We ran SG4 on intermetallic Sc6ZnAl5(010) surface (No. 65) (thickness t = 14.2 Å) and found that its density of states within about 0.2 eV of the Fermi level is 0.575 states/eV per atom.
When the (11-20) facet of tantalum molybdenum gallium carbide Ta3MoGa2C2 (No. 156) (thickness t = 7.7 Å) is calculated with r2SCAN+SOC, the density of states within about 0.2 eV of the Fermi level is 0.561 states/eV per atom.
When intermetallic TaPt8 (No. 139) is calculated with BEEF-vdW, the density of states within about 0.2 eV of the Fermi level is 0.875 states/eV per atom.
When the (001) surface of TiCuSb (I4/mmm) (6.7 Å film) is calculated with DFT (LDA), the density of states within about 0.2 eV of the Fermi level is 0.908 states/eV per atom.
When a film, in (110) orientation, of intermetallic CaNbRh2 (thickness t ≈ 9 Å (ordered-cell indices), Li substitution at the outermost Ca sites) is calculated with DFT (LDA), the density of states within about 0.2 eV of the Fermi level is 0.977 states/eV per atom.
We ran TM on intermetallic Zn3Al (No. 166) and found that its density of states within about 0.2 eV of the Fermi level is 0.302 states/eV per atom and its mean Fermi velocity is 10.70 10⁵ m/s.
When the (110) facet of titanium telluride TiTe4 (No. 124) (thickness t = 13.7 Å) is calculated with WC, the density of states within about 0.2 eV of the Fermi level is 0.349 states/eV per atom.
When the (100) facet of zirconium platinum germanide ZrPt7Ge2 (No. 139) (thickness t = 4.0 Å) is calculated with DFT-r2SCAN, the density of states within about 0.2 eV of the Fermi level is 0.625 states/eV per atom.
When the (100) facet of tungsten ruthenium oxide WRuO4 (No. 65) (thickness t = 13.5 Å) is calculated with DFT-PBEsol, the density of states within about 0.2 eV of the Fermi level is 0.529 states/eV per atom.
When intermetallic NbAu2(10-10) surface (No. 191) (thickness t = 4.0 Å) is calculated with r2SCAN+SOC, the density of states within about 0.2 eV of the Fermi level is 1.345 states/eV per atom.
We ran DFT-PBEsol on the (11-20) surface of Ba2RhNi (R3m) (6.4 Å film) and found that its density of states within about 0.2 eV of the Fermi level is 1.059 states/eV per atom, its spin polarisation near the Fermi level is -5.33 % and its largest spin moment on one atom is 0.067 μB.
We ran DFT-HSE06 on a (100) film of ScRhPtIn (about 11 Å thick, with Sn for the outermost In) (remark: doubtful) and found that its density of states within about 0.2 eV of the Fermi level is 0.322 states/eV per atom.